Calculated properties

ordered Mg0.8Zn0.2O(100) (space group C2/m), 4.3 Å slab
functional: MACE-MPA-0 (machine-learned potential)
γ_surf: 2.68 J m-2

ordered Cd0.8Hg0.2S (space group Cm), neutral sulfur monovacancy (V(S)) (site 2 of 5), calculated in a cell of 30 atoms
functional: PBE
average outward movement of the atoms coordinating the defect site: -0.070 angstrom
maximum atomic displacement in the host lattice: 1.469 angstrom

hexagonal WO3 (space group P6/mmm)
functional: PBE
formation energy from the elements: -2.21 eV/atom
lab value: WO3 (P21/c): formation enthalpy -201.45 kcal/mol (298 K, yellow form)

WMoSi4 (space group C2/m), (100) surface, 11.8 Å film
functional: PBEsol
electronic density of states near the Fermi level (within about 0.2 eV): 0.438 states/eV per atom

ordered GaAs0.5Sb0.5 (space group R3m)
functional: r2SCAN+SOC
remark: doubtful
electronic density of states near the Fermi level (within about 0.4 eV): 0.028 states/eV per atom

hafnium germanate (HfGeO4) (space group Cmmm), indium-on-germanium substitution (In(Ge)), substitution level 1/4
functional: LDA
ΔE_sub: 1.86 eV

ordered InP0.5Sb0.5, film, in (11-20) orientation,, slab thickness ca. 9 Å, Miller indices {110} in the underlying cubic lattice, Bi substitution at the outermost Sb positions
functional: PBE
ionization potential (IP): 4.62 eV

LiAlPI (space group R3m), Hg substituting for Li, 1 in 7
functional: PET-MAD-S 1.6 (machine-learned potential)
ΔE_sub: 0.16 eV

ordered Sn0.25Ge0.125Si0.625 (space group Cmm2)
functional: PBEsol
unit-cell parameter a: 8.077 angstrom
b-axis lattice constant: 8.104 angstrom
unit cell dimension c: 5.764 angstrom

MgSnAs2 (space group R3m), (11-20) surface, 4.3 Å film
functional: BLYP
remark: doubtful: it includes the strain energy of another functional's geometry
γ_surf: 0.30 J m-2

NiZnAl4 (space group I422), (100) surface, 12.1 Å film
functional: PBEsol
average distance from each atom to its closest neighbor: 2.443 angstrom
film thickness t from the outermost nuclear positions: 10.61 angstrom
minimum nearest-neighbour distance: 2.369 angstrom

Si2CGe (space group Pmn21)
functional: revPBE
electronic density of states near the Fermi level (within about 0.2 eV): 0.128 states/eV per atom